Calculated properties

crystal & case & method & remark & result \\
\hline
gaseous TiH3⁺ & triplet, rearranged, cation of: titanium trihydride & ωB97X-D3(BJ) & - & harmonic wavenumber (mode 1 of 6 in ascending order) 410 cm-1; harmonic wavenumber (mode 2 of 6 in ascending order) 421 cm-1; harmonic wavenumber (mode 3 of 6 in ascending order) 601 cm-1; harmonic wavenumber (mode 4 of 6 in ascending order) 1024 cm-1; harmonic wavenumber (mode 5 of 6 in ascending order) 1777 cm-1; harmonic wavenumber (mode 6 of 6 in ascending order) 4063 cm-1 \\
single gas-phase pair of neutral Tl atoms & lowest-lying state found, classical elastic scattering, repulsive part of the interaction, vs. relative kinetic energy & scalar-relativistic ωB97M-V & not checked against measurements & momentum-transfer cross section (at 100 eV) 6.33 Å²; momentum-transfer cross section (at 300 eV) 4.23 Å²; momentum-transfer cross section (at 1000 eV) 2.48 Å²; momentum-transfer cross section (at 3000 eV) 1.43 Å² \\
bixbyite indium oxide & Ga at the In position, on In bonded to 6 O at 2.18 Å on average, magnetization 1 μB per cell at charge +1 and 0 μB per cell at charge 0 & HSE06 & such energies were too low in their lab check & vertical emission energy if radiative (electron capture at charge +1) 1.17 eV \\
the aqueous conversion of [Pb(NH2OH)(H2O)5]²⁺ (distorted pentagonal pyramidal, singlet, ligand bound by 1 O on N, protonated at amine N) to [Pb(NH2OH)(H2O)5]²⁺ (pentagonal pyramidal, singlet, ligand bound by 1 amine N, protonated at O on N) & ligand, in any protonation state: hydroxylamine & r2SCAN-D4/SMD//B3LYP-D4 with no outer waters & not checked against measurements & standard Gibbs energy change at 25 °C 8.2 kJ/mol \\
densified a-SiO$_{2}$ & one H2 molecule, saddle point at a single cell's diffusion bottleneck, in an Si10O10 ring, centered 1.84 Å from the closest atom of the guest-free glass, closest contact d(H–O) = 2.16 Å & r2SCAN+rVV10 & the glass is a bond-switching model & Bader charge of the molecule 0.00 e; bond length in the molecule 0.736 Å; largest displacement of an atom of the glass 0.41 Å; strain energy of the glass 0.28 eV \\
reaction CFClBrI(g) + e⁻ → CFBrI⁻(g) + Cl(g) & - & r2SCAN-D4//ωB97X-D3(BJ) & not checked against measurements & thermochemical threshold energy at 0 K 0.59 eV \\
freestanding ($\bar{1}$11)-oriented monoclinic ZrO$_{2}$ (P21/c) thin film with a thickness of 5 cation layers & surface loading of 1 H$_{2}$O for every 44 Å² of each face & r2SCAN+rVV10 & the same calculation in HSE06 missed its lab check; sensitive to the arrangement of H; the k-mesh can miss a band edge & ionisation energy (from the bulk band edge, mean of both faces) 6.49 eV \\
the reaction CO* → C* + O* on Mo(110) precovered with 7.1 CO per nm² & 1.12 nm² cell & harmonic transition-state theory on r2SCAN+rVV10//rev-vdW-DF2 & the same calculation in rev-vdW-DF2 missed its lab check on clean surfaces' barriers; the barrier may be too high, as the path starts above the reactants' lowest state; any barrier to entering the layer is left out & log10 of the reaction probability per collision from the gas (300 °C, if the layer doesn't block it) 0.0 \\